First-principles data

Task: estimate the r2SCAN+rVV10 result for a polar Pca2_1 Hf$_{0.5}$Zr$_{0.5}$O$_{2}$(001) slab between two RuAl(110) electrodes held at the same potential (monodomain ordered-alloy ferroelectric 6 cation layers thick, CsCl-type RuAl constrained to its in-plane lattice, abrupt interfaces, polarization with respect to Fm-3m fluorite) (remark: not checked against measurements; the film is so thin that its interfaces distort its middle).
Answer: E$_{z}$ in the film (+z along the out-of-plane polarization) -0.8 MV/cm

Q: What does LDA on r2SCAN+rVV10 geometries give for a shorted capacitor of polar (Pca21) Hf0.5Zr0.5O2 (001) between Mo(110) electrodes (8 cation planes thick, ordered alloy, bcc Mo strained to fit the film, single domain, polarization counted from cubic fluorite, with Si in place of all the outermost cations at its top interface, polarized away from the top interface) (remark: not checked against measurements)?
A: The E$_{z}$ in the film (+z along the out-of-plane polarization) is -0.2 MV/cm.

Task: estimate the LDA on r2SCAN+rVV10 geometries result for a shorted capacitor of polar (Pca21) Hf0.5Zr0.5O2 (111) between Ru(0001) electrodes (6 cation planes thick, ordered alloy, hcp Ru strained to fit the film, abrupt single-domain model, polarization counted from cubic fluorite, with 1/2 N added for each outermost cation at its top interface, polarized toward the top interface) (remark: not checked against measurements).
Answer: E$_{z}$ in the film (+z along the out-of-plane polarization) 1.9 MV/cm

Q: What does LDA on r2SCAN+rVV10 geometries give for a short-circuited TiC(111)/Al$_{0.67}$Sc$_{0.33}$N(0001)/TiC(111) capacitor with a wurtzite film and Ti-terminated electrodes (8 cation layers thick, ordered alloy with minority cations in zigzag chains, rock-salt TiC strained to match the film, abrupt interfaces, single domain) (remark: not checked against measurements; the electrode is strained by up to 7.1%; a band edge is near the Fermi level in r2SCAN+rVV10, so carriers may spill into the film)?
A: The E$_{z}$ in the film (+z along the out-of-plane polarization) is -2.1 MV/cm.

Task: estimate the LDA on r2SCAN+rVV10 geometries result for a wurtzite Al$_{0.67}$Sc$_{0.33}$N(0001) film sandwiched between two Al(111) electrodes under short-circuit boundary conditions (8 cation planes thick, ordered alloy with zigzag chains of the rarer cation, fcc Al strained to fit the film, abrupt single-domain model, with 1/3 F added for each outermost cation at its top interface, polarized toward the top interface) (remark: not checked against measurements; an electrode reconstructed).
Answer: E$_{z}$ in the film (+z along the out-of-plane polarization) -0.6 MV/cm

Task: estimate the LDA on r2SCAN+rVV10 geometries result for (001)-oriented polar orthorhombic ZrO$_{2}$ (space group Pca2_1) between short-circuited (110)-oriented vanadium electrodes (8-cation-layer film, bcc-V strained to the film lattice, abrupt monodomain model, polarization referenced to the cubic fluorite phase) (remark: not checked against measurements; a band edge is near the Fermi level in r2SCAN+rVV10, so carriers may spill into the film).
Answer: E$_{z}$ in the film (+z along the out-of-plane polarization) -2.6 MV/cm

Task: estimate the r2SCAN+rVV10 result for (001)-oriented polar orthorhombic Hf$_{0.5}$Zr$_{0.5}$O$_{2}$ (space group Pca2_1) between short-circuited (110)-oriented tungsten electrodes (8 cation monolayers of ordered alloy strained +1% biaxially, misfit taken up by straining the bcc W, atomically abrupt interfaces, no domain walls, polarization referred to the cubic fluorite structure) (remark: not checked against measurements).
Answer: E$_{z}$ in the film (+z along the out-of-plane polarization) 1.7 MV/cm

Task: estimate the RPBE on r2SCAN+rVV10 geometries result for a short-circuited capacitor of tetragonal P4mm PbZr$_{0.5}$Ti$_{0.5}$O$_{3}$(001) with O-terminated RuO$_{2}$(101) electrodes (11 cation planes thick, ending in PbO, ordered alloy, rutile RuO2 strained to fit the film, single domain) (remark: not checked against measurements; the electrode is strained by up to 5.5%; an interface reacted).
Answer: E$_{z}$ in the film (+z along the out-of-plane polarization) -3.6 MV/cm

Task: estimate the TASK on r2SCAN+rVV10 geometries result for a metal-ferroelectric-metal stack of (001)-oriented Pca2_1 Hf$_{0.5}$Zr$_{0.5}$O$_{2}$ and Si-terminated MoSi$_{2}$(001) at zero bias (8 cation planes thick, ordered alloy, tetragonal MoSi2 strained to fit the film, abrupt single-domain model, polarization counted from cubic fluorite) (remark: not checked against measurements).
Answer: E$_{z}$ in the film (+z along the out-of-plane polarization) 4.5 MV/cm

Task: estimate the PBEsol on r2SCAN+rVV10 geometries result for a wurtzite-structured Al$_{0.67}$Sc$_{0.33}$N(0001) thin film with titanium-terminated TiB$_{2}$(0001) top and bottom electrodes shorted together (film thickness: 8 cation planes, alloy order: zigzag minority-cation chains, electrodes: AlB$_{2}$-type TiB$_{2}$ strained to the film, interfaces: abrupt, single domain) (remark: not checked against measurements; the electrode is strained by up to 6.8%; sensitive to spin).
Answer: E$_{z}$ in the film (+z along the out-of-plane polarization) 5.8 MV/cm

Q: What does LDA on r2SCAN+rVV10 geometries give for a shorted capacitor of tetragonal (P4mm) PbTiO3 (001) between Pt(001) electrodes (17 cation planes thick, ending in TiO2, fcc Pt strained to fit the film, abrupt single-domain model, with Nb in place of all the outermost cations at its top interface, polarized away from the top interface) (remark: not checked against measurements; a band edge may be pinned at the Fermi level)?
A: The E$_{z}$ in the film (+z along the out-of-plane polarization) is 0.3 MV/cm.

Q: What does TASK on r2SCAN+rVV10 geometries give for the short-circuited Rh/o-Hf$_{0.5}$Zr$_{0.5}$O$_{2}$/Rh heterostructure (polar Pca2_1 phase, all layers (001)-oriented) (8-cation-layer film, cation-ordered, fcc Rh electrodes strained to the film's lattice, monodomain, sharp interfaces, polarization referenced to the cubic fluorite phase) (remark: not checked against measurements; the electrode is strained by up to 6.2%; an electrode reconstructed)?
A: The E$_{z}$ in the film (+z along the out-of-plane polarization) is 2.5 MV/cm.

Q: What does TASK on r2SCAN+rVV10 geometries give for a P4mm BaTiO$_{3}$(001) ferroelectric capacitor with SrO-terminated SrRuO$_{3}$(001) top and bottom electrodes in short circuit (t$_{FE}$ = 17 cation layers, TiO$_{2}$-terminated, film strain ε$_{xx}$ = ε$_{yy}$ = -1%, cubic perovskite SrRuO$_{3}$ strained to the FE lattice, sharp interfaces, single domain) (remark: not checked against measurements; sensitive to spin; a band edge is near the Fermi level in r2SCAN+rVV10, so carriers may spill into the film)?
A: The E$_{z}$ in the film (+z along the out-of-plane polarization) is -3.4 MV/cm.

Task: estimate the PBEsol on r2SCAN+rVV10 geometries result for a shorted capacitor of polar (Pca21) Hf0.5Zr0.5O2 (001) between Ti-ended TiN(111) electrodes (8 cation planes thick, ordered alloy, rock-salt TiN strained to fit the film, abrupt single-domain model, polarization counted from cubic fluorite, with Ti in place of all the outermost cations at its top interface, polarized toward the top interface) (remark: not checked against measurements; sensitive to spin; the film became distorted at an interface).
Answer: E$_{z}$ in the film (+z along the out-of-plane polarization) -1.0 MV/cm

Task: estimate the LDA on r2SCAN+rVV10 geometries result for a shorted capacitor of wurtzite Ga0.67Sc0.33N (0001) between Pt(111) electrodes (8 cation planes thick, ordered alloy with zigzag chains of the rarer cation, fcc Pt strained to fit the film, abrupt single-domain model) (remark: not checked against measurements).
Answer: E$_{z}$ in the film (+z along the out-of-plane polarization) 1.3 MV/cm

Task: estimate the RPBE on r2SCAN+rVV10 geometries result for a ferroelectric o-phase (Pca21) ZrO$_{2}$ (111) layer between two grounded N-terminated WN (0001) contacts (single-domain film of 6 cation layers, sharp interfaces, WN (NiAs structure) strained to the film lattice, P relative to cubic fluorite) (remark: not checked against measurements; an electrode reconstructed).
Answer: E$_{z}$ in the film (+z along the out-of-plane polarization) -5.7 MV/cm

Q: What does TASK on r2SCAN+rVV10 geometries give for a shorted capacitor of polar (Pca21) Hf0.5Zr0.5O2 (001) between Ag(111) electrodes (8 cation planes thick, ordered alloy, fcc Ag strained to fit the film, abrupt single-domain model, polarization counted from cubic fluorite) (remark: not checked against measurements)?
A: The E$_{z}$ in the film (+z along the out-of-plane polarization) is 1.6 MV/cm.

Q: What does r2SCAN+rVV10 give for a ferroelectric o-phase (Pca21) HfO$_{2}$ (001) layer between two grounded B-terminated TiB$_{2}$ (0001) contacts (single-domain film of 8 cation layers, sharp interfaces, TiB$_{2}$ (AlB$_{2}$ structure) strained to the film lattice, P relative to cubic fluorite) (remark: not checked against measurements)?
A: The E$_{z}$ in the film (+z along the out-of-plane polarization) is 2.9 MV/cm.

Q: What does RPBE on r2SCAN+rVV10 geometries give for a shorted capacitor of wurtzite Al0.67Sc0.33N (0001) between Pt(111) electrodes (8 cation planes thick, ordered alloy with zigzag chains of the rarer cation, fcc Pt strained to fit the film, abrupt single-domain model, with 1/3 N removed for each outermost cation at its top interface, polarized away from the top interface) (remark: not checked against measurements)?
A: The E$_{z}$ in the film (+z along the out-of-plane polarization) is 3.1 MV/cm.

Q: What does TASK on r2SCAN+rVV10 geometries give for a shorted capacitor of wurtzite AlN (0001) between Nb-ended NbN(111) electrodes (8 cation planes thick, rock-salt NbN strained to fit the film, abrupt single-domain model) (remark: not checked against measurements; an electrode reconstructed)?
A: The E$_{z}$ in the film (+z along the out-of-plane polarization) is -3.1 MV/cm.

Q: What does LDA on r2SCAN+rVV10 geometries give for a P4mm KNbO$_{3}$(001) ferroelectric capacitor with NbO$_{2}$-terminated SrNbO$_{3}$(001) top and bottom electrodes in short circuit (17 cation planes thick, ending in KO, cubic perovskite SrNbO3 strained to fit the film, abrupt single-domain model, polarity named as it started) (remark: not checked against measurements; the film lost most of its polarization as it relaxed; sensitive to the k-mesh; carriers spilled into the film in r2SCAN+rVV10, so barriers and fields reflect a pinned band edge, not the interface; rough, as the potential in the film isn't linear)?
A: The E$_{z}$ in the film (+z along the out-of-plane polarization) is 0.0 MV/cm.

Q: What does PBEsol on r2SCAN+rVV10 geometries give for a shorted capacitor of wurtzite AlN (0001) between Pt(111) electrodes (8 cation planes thick, fcc Pt strained to fit the film, abrupt single-domain model) (remark: not checked against measurements; an electrode reconstructed)?
A: The E$_{z}$ in the film (+z along the out-of-plane polarization) is -0.2 MV/cm.

Q: What does RPBE on r2SCAN+rVV10 geometries give for a wurtzite Al$_{0.67}$Sc$_{0.33}$N(0001) film sandwiched between two Nb(110) electrodes under short-circuit boundary conditions (abrupt-interface single-domain slab with 8 cation planes, minority cations forming ordered zigzag chains, film lattice imposed in plane on bcc Nb) (remark: not checked against measurements; the electrode is strained by up to 5.1%)?
A: The E$_{z}$ in the film (+z along the out-of-plane polarization) is 0.5 MV/cm.

Q: What does RPBE on r2SCAN+rVV10 geometries give for a shorted ferroelectric capacitor with P4mm BaTiO$_{3}$(001) meeting the terminal Ir plane of IrAl(001) at both interfaces (16 cation planes thick, ending in TiO2 below and BaO above, CsCl-type IrAl strained to fit the film, abrupt single-domain model, polarized toward the top interface) (remark: not checked against measurements; the electrode is strained by up to 6.2%; a band edge may be pinned at the Fermi level)?
A: The E$_{z}$ in the film (+z along the out-of-plane polarization) is 1.2 MV/cm.